Computed values

compound; space group; system; method; remark; result
perovskite SrTiO3 with 1 La for Sr and 1 Al for Ti in 4 formula units; -; lowest arrangement found, (001) film at -3% biaxial strain, space group P2, pseudocubic axes a ≤ b; GGA-PBEsol; "not checked against measurements; for one orientation of the dopants"; "lattice constant a 3.744 Å; b 3.744 Å; lattice constant c 3.973 Å; cell volume divided by the number of formula units 55.69 Å3; average cation–anion–cation bond angle between linked octahedra 168.8 degrees"
dissociative electron capture by gaseous SiF(NH2) to give Si(NH2)⁻ and atomic fluorine; -; -; ωB97M-V//ωB97X-D3(BJ); "not checked against measurements; a ground state's spin is unsure"; thermochemical threshold at 0 K 6.47 eV
TiPdGe; P-62m; r2SCAN structure; HSE; -; average carrier speed at the Fermi level 3.50 ×10⁵ m/s
rhombohedral perovskite LaAlO3; -; Ti at an interstitial site, using elemental reference phases for the atomic chemical potentials; HSE; "a lower state may be missing; the guest may have taken a host atom's site; a hybrid suits this metal reservoir poorly; not checked against measurements"; "defect formation enthalpy with the Fermi energy at midgap 3.56 eV; preferred defect charge q with the electron chemical potential at mid-gap 4 e; E_f(q = +4, EF = E_VBM) -7.28 eV"
the reaction Rh(CH2CHCHCH2)* → Rh(CH2CHCCH2)* + H* on Rh(211); -; -; r2SCAN+rVV10//rev-vdW-DF2; "this method puts whole depositions too far uphill; the slab's lower magnetic state isn't used"; ΔE of reaction with adsorbates at infinite separation 0.09 eV
dissociation step *CH2C(C)C → *CH2CC + *C on the (0001) facet of Ru; -; -; harmonic transition-state theory on optB88-vdW//rev-vdW-DF2; the same calculation in rev-vdW-DF2 missed its lab check on barriers; "log10(k1/s⁻¹), forward step, T = 200 °C 9.2; log10(k1/s⁻¹), forward step, T = 300 °C 10.0; log10(k1/s⁻¹), forward step, T = 400 °C 10.5; log10 of the backward rate constant in site⁻¹ s⁻¹ at 300 °C and unit coverages 3.1"
rutile (TiO2); -; Al-on-Ti substitution, charge -1, atom: Ti with 6 O at 1.92 to 2.06 Å, 3.5 Å from the defect; HSE06 ΔSCF on r2SCAN geometries; such values missed their lab check, which had only other elements; Ti 2p binding energy shift with respect to the pristine bulk -0.05 eV
Pd2 Ta1; No. 71; -; r2SCAN + Boltzmann transport; "this method missed its lab check; the phonons aren't converged"; "electron mean free path in the a direction at 295 K, as the ρλ product over the electron-phonon resistivity 5.42 nm; EMFP at 295 K, ∥ b (ρλ product / phonon-limited resistivity) 6.76 nm; λc at 295 K, electron mean free path from (ρλ)_c/ρph,c 6.33 nm; a-axis electron mean free path at 295 K (current-weighted average) 8.07 nm; electron mean free path along [010], weighted by contribution to the current, at 295 K 7.91 nm; current-weighted electron mean free path along the c axis at 295 K 8.39 nm"
amorphous InGaZnO4; -; "In atom (bonded to 6 O; 3.57 Å from the defect) at an O vacancy holding one H (charge -1; as H on metal; the missing O was bonded to 1 In and 3 Ga; nearest metals Ga at 2.0 Å, Ga at 2.2 Å, Ga at 2.5 Å, In at 2.5 Å and In at 2.9 Å)"; LAK on r2SCAN geometries; "such values missed their lab check, which had only other elements; a learned potential made the glass; metals trap two of the electrons, and in HSE06 such forms are almost never as stable as charge +1"; C_Q(¹¹⁵In) 209 MHz
O dangling bond (backed by one Si) near the interface of SiO2 on Si0.75Ge0.25(110) strained to Si; -; 5.8 Å into the a-SiO2 from interface 1; r²SCAN; "one site in one model; shallow levels aren't counted"; charge state stable throughout the band gap of Si0.75Ge0.25 -1 e
cubic CaF2; -; Hf-on-Ca substitution; HSE; -; "minimum Hf–F interatomic distance in charge state +2 2.13 Å; displacement of Hf from the lattice site in charge state +2 0.00 Å; minimum Hf–F interatomic distance in charge state +1 2.23 Å; displacement of Hf from the lattice site in charge state +1 0.00 Å; minimum Hf–F interatomic distance in charge state 0 2.34 Å; displacement of Hf from the lattice site in charge state 0 0.00 Å"
gas-phase reaction Ga(nBu)Cl2 → GaHCl2 + C4H8; -; C4H8: 1-butene; transition-state theory on r2SCAN-D4//PBE0-D3(BJ); not checked against measurements; "log10 of the high-pressure-limit rate constant in s⁻¹ at 200 °C -5.2; log10 of the high-pressure-limit rate constant in s⁻¹ at 300 °C -2.0; log10 of the high-pressure-limit rate constant in s⁻¹ at 400 °C 0.3"
Cu on free-standing pristine 1L 1H-MoS2 under +4% biaxial strain (tensile); -; -; r2SCAN+rVV10; this method missed its lab check; "depth of the deepest binding site below the free-atom energy (positive if bound) 2.26 eV; transition-state energy relative to the isolated atom, for passage through the sheet 0.34 eV; E_f at the lowest-energy site (μ_Cu = bulk Cu) 1.88 eV; saddle-point energy for Cu permeation through the sheet, relative to bulk Cu 4.48 eV"
amorphous-phase SiO2; -; one H2O molecule, most stable site in a single supercell, center 2.69 Å from the nearest unperturbed host atom, shortest guest–host distance d(H–O) = 2.06 Å, static; r2SCAN+rVV10; a learned potential made the glass; "net charge of the molecule from Bader analysis -0.01 e; greatest distance between bonded atoms of the molecule 0.968 Å; largest single-atom displacement of the glass network 0.17 Å; glass-network distortion energy ΔE_dist 0.05 eV"
reaction of aqueous OH⁻ with Si(OSiH3)2(SiH3)-H (a cluster model of the native oxide on silicon) that breaks the Si-H bond; -; explicit solvation by 3 further H2O, 1 mol dm⁻³ etchant, by an associative mechanism; PBE0-D3(BJ)/SMD//B3LYP-D4; "this method missed its lab check; the change with temperature is unreliable"; log10 k (Eyring, per bond, k in s⁻¹, 80 °C, 1 M etchant) 5.0
W(110) (clean surface); -; "reaction Zr(NMe2)4 → Zr(NMe2)3* + NMe2* (Zr(NMe2)4 = tetrakis(dimethylamido)zirconium) at a full inhibitor layer of bis(dimethylamino)dimethylsilane (bound by SiMe2(NMe2)2 → SiC4H12N* + C2H6N*; 1.3 per nm²), 1.48 nm² supercell"; r2SCAN+rVV10; the inhibitors move aside, over an unknown barrier; "Bader charge of the reacting Zr atom at the transition state 2.33 e; Bader charge of the reacting N atom at the transition state -1.19 e"
interstitial O near the interface of amorphous HfO2 on amorphous In3GaZn2O8; -; 1.8 Å into the amorphous In3GaZn2O8 from interface 1, bonded to 1 Hf + 1 In + 1 O at charge +2, bonded to 2 Hf + 1 Zn at charge -2, Fermi level at the VBM of amorphous In3GaZn2O8, against O2 molecules; HSE; "one site in one model; its depth differs with its charge; not checked against measurements"; "defect formation energy E_f for q = +2 0.97 eV; defect formation energy E_f for q = +1 0.51 eV; defect formation energy E_f for q = -1 2.78 eV; defect formation energy E_f for q = -2 4.01 eV"
reaction TiCp(NH)* → Ti(NH)* + (Cp)* on N/Ti-terminated TiN(100); -; -; harmonic transition-state theory on RPBE//rev-vdW-DF2; -; "log10(k1/s⁻¹), forward step, T = 200 °C -11.9; log10(k1/s⁻¹), forward step, T = 300 °C -7.5; log10(k1/s⁻¹), forward step, T = 400 °C -4.3; log10 of the backward rate constant in site⁻¹ s⁻¹ at 300 °C and unit coverages 10.9"
scission of surface-bound CHCCC into surface-bound CCC and CH on the Al termination of θ-CuAl2(001); -; -; r2SCAN+rVV10//rev-vdW-DF2; "the same calculation in rev-vdW-DF2 missed its lab check; the surface itself rearranges"; forward activation barrier from the adsorbed reactant 1.80 eV
freestanding ZrO2 membrane with (101) faces and 5 cation layers, derived from the tetragonal P42/nmc polymorph; -; orientation given for a 3.6 × 3.6 × 5.2 Å bulk cell, each surface carrying 1 adsorbed H2O per 45 Å²; LDA on r2SCAN+rVV10 geometries; "not checked against measurements; sensitive to the arrangement of H"; magnitude of the vacuum-level offset between the two faces 0.00 eV
the transition state in the aqueous oxidation of the Si-Ge bond of SiH(GeH3)(SiH3)-GeH3 (a cluster model of SiGe) by peracetic acid; -; "3 further explicit waters, etchant at 1 mol/L, one-step oxidation; at this point: Si-O forms, Ge-O forms, Si-Ge breaks, O-O breaks and H transfer"; B3LYP-D4/C-PCM; -; "Si(central)–Ge(leaving) bond length 2.486 Å; unsigned wavenumber of the imaginary mode 503 cm⁻¹; length of the forming Si–O bond 1.829 Å; angle θ between the incipient bond and the bond to the leaving group (LG) 74 degrees"
rhombohedral YOF; No. 166; Zr-on-Y substitution; r2SCAN with HSE06 band edges; "a charge may not be stable; a further charge may be stable; the carriers may be the host's own; this method missed its lab check"; lowest stable charge state -3 e
OH-terminated a-WO3 (4.1 OH/nm²) as a model for tungsten native oxide; -; reaction O-H* + HfCl4 → O-HfCl3* + HCl, 1.46 nm² supercell; rev-vdW-DF2//r2SCAN+rVV10; "r2SCAN+rVV10 missed its lab check on barriers; one patch of a glass that a learned potential made"; "surface reaction barrier starting from the adsorbed state 0.42 eV; ΔETS (vs. separated reactants) -0.61 eV"
a-Al2O3 (7.2 OH/nm²); -; "N atom (in C12H31N4W; bonded to H, 2 C and W; donating an H bond to O) of reacted W(NtBu)2(NMe2)2 (turned into C12H31N4W (with H from the slab, on O)), adsorbate coverage of 0.45 per nm²"; PBEsol ΔSCF on r2SCAN+rVV10 geometries; "its lab check passed, but had no case like this; one small patch, and a learned potential made the glass; the surface is metastable, as it has a lower form; other products may be lower"; BE(N 1s) relative to E_vac of the surface prior to adsorption (single-line experimental calibration) 405.20 eV
rhombohedral Sb2Te3; No. 166; Ge-on-Sb substitution, using elemental reference phases for the atomic chemical potentials; HSE; "an unsure finite-size correction; not checked against measurements"; "defect formation enthalpy with the Fermi energy at midgap -0.08 eV; preferred defect charge q with the electron chemical potential at mid-gap -1 e; E_f(q = -1, EF = E_VBM) 0.14 eV"
gaseous AsFBr2; -; name: dibromofluoroarsine; ωB97M-V//ωB97X-D3(BJ); -; "contribution of bromine 4p atomic orbitals to the molecular orbital that loses an electron on vertical ionization 64 %; contribution of arsenic 4p atomic orbitals to the molecular orbital that loses an electron on vertical ionization 18 %; contribution of arsenic 4s atomic orbitals to the molecular orbital that loses an electron on vertical ionization 12 %; contribution of fluorine 2p atomic orbitals to the molecular orbital that loses an electron on vertical ionization 5 %; r_rms (ionized orbital, vertical ionization) 2.1 Å"
gaseous MoO2ClBr; -; name: bromochlorodioxomolybdenum; ωB97M-V without VV10//ωB97X-D3(BJ); -; permanent dipole moment (PDM) 1.17 D
one Rh atom on free-standing graphene with a divacancy; -; where it lands; r2SCAN+rVV10; -; "Bader charge of Rh 0.57 e; local magnetic moment on the Rh atom from Hirshfeld partitioning 0.57 Bohr magnetons; total spin moment M_tot 1 Bohr magnetons; shortest Rh–C distance d_min 2.02 Å"
ZrF4 + HCOOH → Zr(HCOO)F3 + HF (gas-phase protonolysis); -; -; r2SCAN-D4//ωB97X-D3(BJ); the same calculation in ωB97M-V missed its lab check on transition metals' reaction enthalpies; ΔH of reaction at 298 K 18.3 kJ/mol
loss of H2O from gas-phase Co(CO)(NO)(OH2)⁺ to form Co(CO)(NO)⁺; -; -; ωB97M-V//ωB97X-D3(BJ); "not checked against measurements; unsure, as CCSD(T) disagrees; spin-contaminated"; fragmentation energy at 0 K 1.36 eV
Ba1 In4 Ir1; No. 51; r2SCAN-relaxed structure, b < c < a; LAK + Boltzmann transport with a constant mean free path; not checked against measurements; "three-axis average of the transverse orbital MR at a field-mean free path product of 100 T nm 1.9 %; three-axis average of the transverse orbital MR at a field-mean free path product of 1000 T nm 61 %; longitudinal orbital MR ratio [ρ(B) − ρ(0)]/ρ(0) at Bℓ = 100 T nm, three-axis mean 0.49 %; longitudinal orbital MR ratio [ρ(B) − ρ(0)]/ρ(0) at Bℓ = 1000 T nm, three-axis mean 9.8 %"
Al1 N1; -; aluminum–nitrogen divacancy (V_Al–V_N), charge 0, atom: N with 3 Al at 1.78 to 1.80 Å, 2.1 Å from the defect; r2SCAN ΔSCF; such values missed their lab check; "N 1s binding energy shift with respect to the pristine bulk -1.91 eV; initial-state contribution to the N 1s core-level shift relative to the perfect crystal -1.76 eV; final-state term of the N 1s CLS (referenced to the defect-free bulk) -0.15 eV"